Calculated properties

Within ωB97M-V//ωB97X-D3(BJ), ion-pair production in the gas phase (e + CoI(CO)$_{2}$ → CO⁺ + CoI(CO)⁻ + e) (remark: not checked against measurements; unsure, as CCSD(T) disagrees; spin-contaminated) is found to have a 0 K thermochemical threshold energy of 13.36 eV.